First-principles data

compound & system & functional & remark & total force on the impinging particle [eV/Å] & rNN(projectile–Si) [Å] & vertical distance of the projectile below the host's top atom (negative above it) [Å] & E_kin,proj [eV] \\
\hline
Si(100)-(2×1) surface with all dimers doubly occupied by F (one per dimer atom) & one impact of a neutral 15 eV Ar atom, incident along the normal, on a line that passes 1.31 Å from Si 2.5 Å below the top and 0.63 Å from Si 3.9 Å below the top, slab at 0 K, at the moment of the greatest force on the projectile & r²SCAN molecular dynamics & one trajectory, not a mean & 10.4 & 1.97 & 1.14 & 5.29 \\